First-principles data

Crystal  Symmetry  Method  Remark  Mixing enthalpy with respect to P-4m2 ZrNbO4 and P-4m2 ZrHfO4 [meV/atom]
Zr2HfNbO8  I-42m  rSCAN  doubtful: it includes the strain energy of another functional's geometry  10.45